First-principles data

- amorphous SiO2 with 4.1 Si-CH3 per nm², one impact of a neutral 5 eV H atom, incident along the normal, aimed at a point 0.1 Å from the highest Si atom, on a line that passes 1.28 Å from H 1.7 Å above the top and 1.40 Å from C 0.8 Å above the top, slab at 0 K: r2SCAN molecular dynamics (remark: one trajectory, not a mean; a learned potential made the glass) maximum recoil energy of any Si target atom 0.16 eV, maximum recoil energy of any C target atom 0.09 eV, maximum recoil energy of any H target atom 0.06 eV